Computed values

[HSE06 on r2SCAN geometries] a-InGaZnO₄ at a low density of 5.53 g/cm³, O atom (neighbours In at 2.13 Å (which has 4 O), In at 2.21 Å (4 O), In at 2.28 Å (5 O), In at 2.29 Å (6 O); 3.08 Å from the defect) at an O vacancy (charge +1; the missing O was bonded to 4 In; nearest metals In at 2.2 Å, In at 2.3 Å, In at 2.5 Å, In at 2.5 Å and Ga at 3.5 Å) (remark: a learned potential made the glass; this form is never the stable one in HSE06): s contribution to the local spin moment in the PAW sphere = 0.012 electrons, spin-up minus spin-down p occupancy of the atom's PAW sphere = 0.092 electrons